First-principles data

HSE06 run on gallium mononitride, O–vacancy complex (O_N–V_Ga), charge +1, spin 3/2, about Cs symmetry, nucleus: Ga with 4 N at 1.93 to 1.94 Å, 1.93 Å from the atom with the most spin, mean of 2 alike, the lower in isotropic coupling's size of 2 such (remark: a state with opposed spins is lower; the ground state is unsure) finished: ⁶⁹Ga nuclear quadrupole coupling eQV_zz/h = 10.3 MHz, quadrupolar asymmetry parameter ηQ = 0.34, Voronoi atomic spin population ρ = -0.004 electrons, s-projected spin magnetization within the atom's PAW sphere = -0.006 electrons, p contribution to the site's PAW-sphere spin magnetisation = -0.011 electrons, Nd↑ − Nd↓ in the atom's PAW sphere = 0.010 electrons